First-principles data

Within r2SCAN on r2SCAN+rVV10 geometries, a freestanding (110)-oriented film of rocksalt ZnO (Fm-3m, 9 cation layers thick) (adsorbate-free) (remark: not checked against measurements) is found to have a surface energy (mean of both faces) of 1.8 J/m², an energy relative to the bulk wurtzite (P63mc) phase of 516.7 meV per cation, an energy of the crystal that it was cut from relative to the bulk wurtzite (P63mc) phase of 203.3 meV per cation and a magnitude of the difference between its faces' vacuum levels of 0.00 eV.

a free-standing (-101) film of 16 cation layers cut from monoclinic (P21/c) Hf0.5Zr0.5O2 (Hf and Zr in alternate planes, bare) was studied in one-shot HSE06 on r2SCAN+rVV10 orbitals and geometries (remark: not checked against measurements), where its surface energy (mean of both faces) equals 1.4 J/m² and its energy relative to the bulk monoclinic (P21/c) phase equals 191.1 meV per cation.

a free-standing (001) slab of tetragonal (P42/nmc) HfO2 with 6 cation layers (Miller indices based on a 3.6 × 3.6 × 5.2 Å unit cell, each surface carrying 1 extra O in peroxide form per 25 Å² cell) was studied in r2SCAN+rVV10 (remark: not checked against measurements; it may have no barrier to the lower form; only metastable), where its surface energy (mean of both faces, relative to the crystal and free O2 at 0 K) equals 1.7 J/m², its energy relative to the bulk monoclinic (P21/c) phase and free O2 at 0 K equals 589.4 meV per cation, its energy change from the bare film (per O added as a peroxide, taking up O2, negative if favorable) equals -0.046 eV, its energy above the lowest structure found for this film equals 27 meV per cation, its magnitude of the difference between its faces' vacuum levels equals 0.11 eV and its change in ionisation energy from the bare film (from the bulk band edge, mean of both faces) equals -0.07 eV.

a free-standing (100) slab of tetragonal (P42/nmc) ZrO2 with 8 cation layers (planes indexed using lattice constants 3.6, 3.6, 5.2 Å, after adsorption of 1 HF on each face of the 37 Å² cell) was studied in r2SCAN+rVV10 (remark: not checked against measurements), where its surface energy (mean of both faces, relative to the crystal and free HF at 0 K) equals 0.7 J/m², its energy relative to the bulk monoclinic (P21/c) phase and free HF at 0 K equals 254.4 meV per cation and its energy of the crystal that it was cut from relative to the bulk monoclinic (P21/c) phase equals 60.9 meV per cation.